Computed values

[PBEsol] PbAl₂ZrO₆ (lead aluminum zirconium oxide) (P4/mmm), external pressure of 4 GPa: volume per atom = 10.0 Å^3/atom
[B3LYP] Li₄AgBr₅ (lithium silver bromide) (I4/mmm), external pressure of 2 GPa: calculated Eg^dir = 5.141 eV
[PBEsol] ZnO (zinc oxide) (P6₃mc) (remark: without LO-TO splitting): highest optical phonon frequency at Γ = 541 cm-1
[r²SCAN] SrAl₂HfO₆ (strontium aluminum hafnium oxide) (P4/mmm), external pressure of 1.5 GPa: average electron effective mass = 0.61 m0